Task: estimate the DFT-r2SCAN result for Zr4PbC2Se in P-6m2 (on the lattice of Zr4SnC2Se).
Answer: bulk modulus 149 GPa

Q: What does DFT-PBEsol give for hexagonal Ag2Ni7 in P-62m, hexagonal?
A: The bulk modulus is 176 GPa.

Task: estimate the DFT-PBEsol result for cubic palladium diphosphide (PdP2) in Pa-3, cubic (using the NiP2 cell parameters).
Answer: bulk modulus 332 GPa

Task: estimate the PET-OMAD-S (machine-learned potential) result for orthorhombic ordered Ta0.5Nb0.5Al3 in Cmmm, orthorhombic.
Answer: bulk modulus 121 GPa

Task: estimate the optB88-vdW result for cubic In4Ni in Im-3m, cubic.
Answer: bulk modulus 50 GPa

Task: estimate the DFT-r2SCAN result for tetragonal InAlPt2Ta2 in P-4m2, tetragonal.
Answer: bulk modulus 182 GPa

Task: estimate the PET-OMAD-S (machine-learned potential) result for rhombohedral ordered Ga0.625Al0.375P in R3m, rhombohedral.
Answer: bulk modulus 80 GPa

Q: What does MACE-MPA-0 (machine-learned potential) give for Mn7CuO8 in P4/mmm (on the lattice of Mg7CuO8)?
A: The bulk modulus is 268 GPa.

Task: estimate the MACE-MPA-0 (machine-learned potential) result for tetragonal Mg2Ba2As2O in I4/mmm, tetragonal.
Answer: bulk modulus 34 GPa

Task: estimate the PET-OMat-S (machine-learned potential) result for inverse perovskite InSc3N.
Answer: bulk modulus 104 GPa

Task: estimate the rVV10 result for triclinic C7H6ClN3O4S2 in P1, triclinic (remark: doubtful: the cell isn't fully relaxed).
Answer: bulk modulus 20 GPa

Task: estimate the DFT-PBEsol result for cubic ZnCoRhTi in F-43m, cubic.
Answer: bulk modulus 208 GPa

Task: estimate the DFT-PBEsol result for tetragonal CdLiBN2 in I-4m2, tetragonal.
Answer: bulk modulus 82 GPa

Task: estimate the DFT-HSE06 result for tetragonal Ag2V3 in I4/mmm, tetragonal.
Answer: bulk modulus 125 GPa

Q: What does Stillinger-Weber (force field) give for trigonal Hg5CdSSe5 in P3m1, trigonal?
A: The bulk modulus is 53 GPa.

Q: What does MACE-MPA-0 (machine-learned potential) give for Ti6RuPd in Pm-3 (remark: doubtful: the cell is unstable against strain in DFT)?
A: The bulk modulus is 140 GPa.